First-principles data

When Ge8Si7C [Cm] is calculated with DFT (LDA), the shortest Ge–neighbor distance in the first coordination shell is 2.034 Å and the maximum first-shell bond length around germanium is 2.455 Å.

We ran DFT-PBEsol on Pt3NiGeSi3 [#6] and found that its shortest Ge–neighbor distance in the first coordination shell is 2.383 Å and its maximum first-shell bond length around germanium is 2.780 Å.

When PtNi3GeSi3 [#6] is calculated with DFT-PBEsol, the shortest Ge–neighbor distance in the first coordination shell is 2.362 Å and the maximum first-shell bond length around germanium is 2.574 Å.

We ran DFT-r2SCAN on Si2GeO6 [#5] and found that its shortest Ge–neighbor distance in the first coordination shell is 1.735 Å and its maximum first-shell bond length around germanium is 1.738 Å.

We ran DFT-PBE on Ge2Bi2Te5 [#8] and found that its shortest Ge–neighbor distance in the first coordination shell is 2.746 Å and its maximum first-shell bond length around germanium is 3.428 Å.

We ran DFT-PBEsol on W5Ge4Si6 [#8] and found that its shortest Ge–neighbor distance in the first coordination shell is 2.608 Å and its maximum first-shell bond length around germanium is 2.761 Å.

We ran DFT-r2SCAN on Pd3Pt2NiGe3 [#6] and found that its shortest Ge–neighbor distance in the first coordination shell is 2.370 Å and its maximum first-shell bond length around germanium is 2.874 Å.

When GeSiN2O [#4] is calculated with DFT-PBEsol, the shortest Ge–neighbor distance in the first coordination shell is 1.765 Å and the maximum first-shell bond length around germanium is 1.838 Å.

When IrNi3Ge2Si2 [#6] is calculated with DFT-PBEsol, the shortest Ge–neighbor distance in the first coordination shell is 2.343 Å and the maximum first-shell bond length around germanium is 2.787 Å.

When GeSi3O8 [#10] is calculated with DFT-PBEsol, the shortest Ge–neighbor distance in the first coordination shell is 1.843 Å and the maximum first-shell bond length around germanium is 1.925 Å.

We ran DFT-r2SCAN on Mo2SiGe3 [#6] and found that its shortest Ge–neighbor distance in the first coordination shell is 2.497 Å and its maximum first-shell bond length around germanium is 3.078 Å.

We ran DFT-PBE on Pt2Ni6GeSi7 [#6] and found that its shortest Ge–neighbor distance in the first coordination shell is 2.396 Å and its maximum first-shell bond length around germanium is 2.845 Å.

When Pd2GeBi [#8] is calculated with DFT-PBE, the shortest Ge–neighbor distance in the first coordination shell is 2.633 Å and the maximum first-shell bond length around germanium is 2.934 Å.

We ran DFT-r2SCAN on GeSiCSn [Cm] and found that its shortest Ge–neighbor distance in the first coordination shell is 2.431 Å and its maximum first-shell bond length around germanium is 3.124 Å.

We ran DFT-PBE on Sn3GeSi2N8 [C2] and found that its shortest Ge–neighbor distance in the first coordination shell is 1.909 Å and its maximum first-shell bond length around germanium is 1.911 Å.

We ran DFT-PBE on GeCSi6 [#6] and found that its shortest Ge–neighbor distance in the first coordination shell is 2.078 Å and its maximum first-shell bond length around germanium is 2.078 Å.

We ran DFT-r2SCAN on Zn2GeSiN4 [#4] and found that its shortest Ge–neighbor distance in the first coordination shell is 1.842 Å and its maximum first-shell bond length around germanium is 1.864 Å.

We ran DFT-r2SCAN on HfTi7Si7Ge [#6] and found that its shortest Ge–neighbor distance in the first coordination shell is 2.467 Å and its maximum first-shell bond length around germanium is 2.829 Å.

When SnGeSeTe [Pm] is calculated with rev-vdW-DF2, the shortest Ge–neighbor distance in the first coordination shell is 2.547 Å and the maximum first-shell bond length around germanium is 2.803 Å.

We ran DFT-PBE on CdGeN2 [#156] (+3% biaxial strain in the (0001) plane) (remark: doubtful) and found that its shortest Ge–neighbor distance in the first coordination shell is 1.797 Å and its maximum first-shell bond length around germanium is 1.797 Å.

We ran DFT-PBE on Sn2Ge3Si3 [#8] and found that its shortest Ge–neighbor distance in the first coordination shell is 2.391 Å and its maximum first-shell bond length around germanium is 2.666 Å.

We ran DFT-PBEsol on PtNi7Ge7Si [#8] and found that its shortest Ge–neighbor distance in the first coordination shell is 2.311 Å and its maximum first-shell bond length around germanium is 2.821 Å.

When Co3Ni5Si3Ge [Pm] is calculated with DFT-PBEsol, the shortest Ge–neighbor distance in the first coordination shell is 2.334 Å and the maximum first-shell bond length around germanium is 2.643 Å.

We ran DFT-PBE on In2GeSiO7 [#8] and found that its shortest Ge–neighbor distance in the first coordination shell is 1.754 Å and its maximum first-shell bond length around germanium is 1.772 Å.